First-principles data

## inverse perovskite AlSc3C
PBEsol results
remark: without LO-TO splitting
highest-frequency Γ mode without LO–TO splitting: 461 cm-1

## MoHfCN in I-4m2
r²SCAN results
heat of formation: -0.87 eV/atom

## cubic W2Mg in Fd-3m
PW91 results
theoretical E_gap: 0.00 eV

## Ga2TeSe in R3m
PET-OMAD-S+D3(BJ) (machine-learned potential) results
remark: without LO-TO splitting
highest-frequency Γ mode without LO–TO splitting: 294 cm-1